Calculated properties

Task: estimate the optB88-vdW result for W3VS6Se2 in #156.
Answer: net spin moment 0.07 μ_B/atom